At the r2SCAN+U level, Ca₅Y₃Mn₃Ti₅O₂₄ (P1) (remark: the magnetic order is undecided) shows a net spin moment of 0.3 μ_B/atom.

At the r2SCAN meta-GGA level, PrNi₂GeP (P4/nmm) (remark: 4f moments left out) shows a net spin moment of 0.0 μ_B/atom.

At the r2SCAN meta-GGA level, Y₅CuSe₄ (C2/m) shows a net spin moment of 0.0 μ_B/atom.

At the r2SCAN meta-GGA level, η-W₄Ni₂C shows a net spin moment of 0.0 μ_B/atom.